ordered Sn₀.₅Si₀.₅O₂ (P-42₁m)
functional: MACE-MPA-0+D3(BJ) (machine-learned potential)
formation energy from the elements: -2.31 eV/atom

Zr₃Cu₂Pd₂Si₂ (Amm2)
functional: SevenNet-l3i5 (machine-learned potential)
formation energy from the elements: -0.72 eV/atom

SnGe₂N₄ (Pm)
functional: r2SCAN meta-GGA
formation energy from the elements: 0.04 eV/atom

TiZr₂SiO₈ (C2/m)
functional: MACE-MPA-0 (machine-learned potential)
formation energy from the elements: -3.13 eV/atom

ordered In₀.₅Ga₀.₅Sb (P3m1)
functional: DFT (PBEsol)
formation energy from the elements: -0.07 eV/atom

Al₂InGa₃AsN₅ (P3)
functional: PET-MAD-S 1.6 (machine-learned potential)
formation energy from the elements: -0.69 eV/atom

Ga6As2PSb3 (P31m)
functional: PET-OMat-S (machine-learned potential)
formation energy from the elements: -0.20 eV/atom

HfWO4 (Pmn21)
functional: DFT-LDA
remark: doubtful: it includes the strain energy of another functional's geometry
formation energy from the elements: -3.00 eV/atom